DFT results

Formula	Case	Functional	Quadrupole coupling eQVzz/h of ²⁷Al [MHz]	Net spin on the atom (in its Voronoi cell) [electrons]
sapphire (alumina)	N interstitial defect (N_i), charge 0, spin 1/2, about C1 symmetry, nucleus: Al with 5 O at 1.80 to 2.00 Å and 1 N at 2.04 Å, 2.04 Å from the atom with the most spin	PBEsol on HSE06 geometries	-3.86	0.031
AlN (aluminum nitride)	complex of a C substitutional on N and a missing N atom (C_N–v_N), charge -1, spin 1/2, about Cs symmetry, nucleus: Al with 3 N at 1.90 to 1.95 Å, with the most spin, mean of 2 alike	DD-PBE0 on HSE06 geometries	6.03	0.166